Calculated properties

Calculations on Ti2PN (P4/mmm) (at 3 GPa) with LDA yield a density of states within about 0.2 eV of the Fermi level of 0.564 states/eV per atom and a mean Fermi velocity of 5.213 10⁵ m/s.
With PBEsol, we obtain for MnP-type platinum silicide (uniaxial strain ∥ [010]: +2%) a density of states within about 0.2 eV of the Fermi level of 0.223 states/eV per atom, an energy relative to the unstrained cell of 3.245 meV/atom and a uniaxial stress, positive in tension of 3.318 GPa.
Calculations on CoRu$_3$ (No. 166) with TPSS (remark: doubtful) yield a density of states within about 0.2 eV of the Fermi level of 1.367 states/eV per atom and a mean Fermi velocity of 4.179 10⁵ m/s.
With PBEsol, we obtain for ordered HgS$_{0.5}$Te$_{0.5}$ (No. 160) a density of states within about 0.2 eV of the Fermi level of 0.085 states/eV per atom.
With PBEsol, we obtain for C15 Co$_2$Nb (No. 227) a density of states within about 0.2 eV of the Fermi level of 1.564 states/eV per atom.
With WC, we obtain for NiFe3N (Pm-3m) a density of states within about 0.2 eV of the Fermi level of 1.000 states/eV per atom, a spin polarisation near the Fermi level of -53.89 % and a largest spin moment on one atom of 2.160 μB.
Calculations on PdAu2Sn2Sb (P-4m2) with LDA yield a density of states within about 0.2 eV of the Fermi level of 0.399 states/eV per atom.
Calculations on HfNbSi$_4$Ti$_2$ (No. 47) (under an applied pressure of 4 GPa) with PBE yield a density of states within about 0.2 eV of the Fermi level of 0.559 states/eV per atom.
Calculations on CoMnNi$_6$ (No. 123) ([110] axis strained by -3%, remaining dimensions unchanged) with PBEsol yield a density of states within about 0.2 eV of the Fermi level of 1.178 states/eV per atom, a spin polarisation near the Fermi level of -56.97 %, a largest spin moment on one atom of 3.140 μB and a uniaxial stress, positive in tension of -13.23 GPa.
Calculations on AgCu$_3$Rh$_2$ (No. 6) with PBE yield a density of states within about 0.2 eV of the Fermi level of 0.879 states/eV per atom.
Calculations on NiPt$_2$Si$_4$Ti (No. 6) ((010) biaxial strain, ε = +2%) with PBE yield a density of states within about 0.2 eV of the Fermi level of 0.611 states/eV per atom, an energy relative to the unstrained cell of 6.535 meV/atom and a mean in-plane stress, positive in tension of 3.231 GPa.
Calculations on AuSbSeTe (No. 160) with PBEsol yield a density of states within about 0.2 eV of the Fermi level of 0.332 states/eV per atom and a mean Fermi velocity of 9.267 10⁵ m/s.